Eu2Pt2O7 (space group Fd-3m) | hybrid DFT (HSE06) | computed minimum direct band gap: 2.52 eV
La<sub>2</sub>WO<sub>6</sub> (space group Pbca, orthorhombic) | DFT (r2SCAN) | computed minimum direct band gap: 3.39 eV | bandgap calculated with spin–orbit coupling (SOC): 3.35 eV
Sr<sub>2</sub>GaPaO<sub>6</sub> (space group P2<sub>1</sub>/c, monoclinic) | DFT (r2SCAN) | computed minimum direct band gap: 3.62 eV | bandgap calculated with spin–orbit coupling (SOC): 3.35 eV
Tl<sub>2</sub>ZnBr<sub>8</sub> (space group C2/m, monoclinic) | hybrid DFT (HSE06) | computed minimum direct band gap: 2.29 eV | bandgap calculated with spin–orbit coupling (SOC): 2.19 eV | computed lowest direct bandgap including spin-orbit interaction: 2.19 eV
Tc<sub>3</sub>Se<sub>4</sub>I (space group P2<sub>1</sub>/c, monoclinic) | hybrid DFT (HSE06) | computed minimum direct band gap: 1.45 eV | bandgap calculated with spin–orbit coupling (SOC): 1.27 eV | computed lowest direct bandgap including spin-orbit interaction: 1.27 eV
C<sub>7</sub>H<sub>3</sub>BrFNO<sub>3</sub> (space group P2<sub>1</sub>, monoclinic) | hybrid DFT (HSE06) | computed minimum direct band gap: 3.55 eV | bandgap calculated with spin–orbit coupling (SOC): 3.55 eV
K<sub>2</sub>Pt(CN)<sub>6</sub> (space group P-31m, trigonal) | hybrid DFT (HSE06) | computed minimum direct band gap: 7.29 eV | bandgap calculated with spin–orbit coupling (SOC): 7.20 eV | computed lowest direct bandgap including spin-orbit interaction: 7.20 eV
CaCo<sub>3</sub>(CO<sub>3</sub>)<sub>4</sub> (space group P1, triclinic) | r2SCAN+U | computed minimum direct band gap: 3.65 eV
SrAlSnH (space group P3m1, trigonal) | hybrid DFT (HSE06) | computed minimum direct band gap: 1.67 eV | bandgap calculated with spin–orbit coupling (SOC): 0.87 eV | computed lowest direct bandgap including spin-orbit interaction: 1.66 eV
RbLaZnSe<sub>3</sub> (space group Cmcm, orthorhombic) | hybrid DFT (HSE06) | computed minimum direct band gap: 3.00 eV | bandgap calculated with spin–orbit coupling (SOC): 2.92 eV
CdAsBr (space group P2<sub>1</sub>/m, monoclinic) | r2SCAN+rVV10 | computed minimum direct band gap: 0.50 eV
Gd2S3-type Sc<sub>2</sub>O<sub>3</sub> (space group Pnma, orthorhombic) | DFT (r2SCAN) | computed minimum direct band gap: 2.89 eV; vs experimental value: Sc2O3 (Ia-3): band gap 6.0 eV (approximate)
Rb<sub>2</sub>U<sub>3</sub>OsO<sub>12</sub> (space group C2/m, monoclinic) | hybrid DFT (HSE06) | computed minimum direct band gap: 2.23 eV
Y6MnSn2S14 (space group P3) | hybrid DFT (HSE06) | computed minimum direct band gap: 2.51 eV | bandgap calculated with spin–orbit coupling (SOC): 2.50 eV
Cs<sub>3</sub>Cu<sub>2</sub>Cl<sub>5</sub> (space group Pnma, orthorhombic) | hybrid DFT (HSE06) | computed minimum direct band gap: 4.24 eV | bandgap calculated with spin–orbit coupling (SOC): 4.22 eV
Ta<sub>2</sub>VO<sub>6</sub> (space group C2/m, monoclinic) | hybrid DFT (HSE06) | computed minimum direct band gap: 2.57 eV | bandgap calculated with spin–orbit coupling (SOC): 2.54 eV
Os<sub>2</sub>OCl<sub>8</sub> (space group C2/m, monoclinic) | hybrid DFT (HSE06) | computed minimum direct band gap: 1.82 eV
C12H18ClIrO (space group P-1) | hybrid DFT (HSE06) | computed minimum direct band gap: 4.02 eV | bandgap calculated with spin–orbit coupling (SOC): 3.97 eV | computed lowest direct bandgap including spin-orbit interaction: 4.00 eV
LiY2AgS4 (space group P2/m) | hybrid DFT (HSE06) | computed minimum direct band gap: 3.09 eV | bandgap calculated with spin–orbit coupling (SOC): 2.66 eV
RbHgGaF<sub>6</sub> (space group P312, trigonal) | hybrid DFT (HSE06) | computed minimum direct band gap: 5.19 eV | bandgap calculated with spin–orbit coupling (SOC): 5.02 eV | computed lowest direct bandgap including spin-orbit interaction: 5.03 eV
RbCrS<sub>2</sub> (space group R-3m, rhombohedral) | DFT (r2SCAN) | computed minimum direct band gap: 1.92 eV
PbPo (space group Fm-3m) | GW (G0W0@r2SCAN) | computed minimum direct band gap: 0.71 eV | QP renormalization factor Z<sub>VBM</sub>: 0.77 | Z factor at the conduction band edge: 0.78
CsPbMoF<sub>6</sub> (space group Imma, orthorhombic) | hybrid DFT (HSE06) | computed minimum direct band gap: 3.36 eV
(NH<sub>4</sub>)<sub>2</sub>H<sub>2</sub>P<sub>2</sub>O<sub>6</sub> (space group Pccn, orthorhombic) | hybrid DFT (HSE06) | computed minimum direct band gap: 6.88 eV | bandgap calculated with spin–orbit coupling (SOC): 6.78 eV